Calculated properties

| Formula | System | Method | Remark | Result |
|---|---|---|---|---|
| restructured a-Si3N4 with NH2 and NH | one impact of a neutral 25 eV Cl atom, incidence along the surface normal, lateral distance 1.12 Å to the N atom 4.2 Å below the top and 0.41 Å to the Si atom 5.2 Å below the top, slab temperature 0 K | PBEsol on r²SCAN geometries | not checked against measurements; one trajectory, not a mean; a learned potential made the glass | long-term energy change, relaxed Cl-bearing slab and sputtered species at rest, relative to the intact slab plus the free Cl projectile -1.49 eV |
| adsorbate-free AlN(10-10) | ordered monolayer of the phosphonic acid C11H23O3P (R-PO(OH)2 → RPO3H* + H*, R = undec-10-enyl, H* on a surface anion), surface density 3.24 molecules per nm², 1 in each cell | rev-vdW-DF2 | this kind of calculation missed its lab check; such tilts were far too large; protons moved, so the layer isn't quite the equation's product | cant angle of the chains from the surface normal 53 ° |
| amorphous In-Ga-O with In:Ga = 1:2 | O atom (neighbours Ga at 1.81 Å (which has 4 O), In at 2.05 Å (5 O), In at 2.22 Å (7 O)), undefected host, quenched structure no. 6, broadening width 1 eV, energies corrected to reproduce the experimental peak in ZnO | r²SCAN with a full core hole | not checked against measurements; a learned potential made the glass | O K-edge absorption cross section at the 1st of 4 peaks 0.98 Mb; σ_peak (O K-edge, 2nd of 4 peaks) 0.66 Mb; σ_abs at the 3rd of 4 O K-edge peaks 0.83 Mb; oxygen K-edge X-ray absorption cross section at peak 4 of 4 0.37 Mb |
| bulk BAs (F-43m) in which Si substitutes for 6.25% of the As (N_Si = 2.3×10²¹ cm⁻³) | periodic charge-neutral doping, pristine r2SCAN lattice constants, SOC not included | LAK on r²SCAN geometries | not checked against measurements | valence-band shift ΔE_v relative to the undoped crystal, aligned at the host cores 0.202 eV; unfolded spectral weight of the valence band maximum 97 %; proportion of the VBM wavefunction residing on Si 4.4 %; ΔE_C on doping (host-core aligned) 0.126 eV; spectral weight retained by the conduction band edge 99 %; Si-projected weight of the conduction-band edge 2.4 % |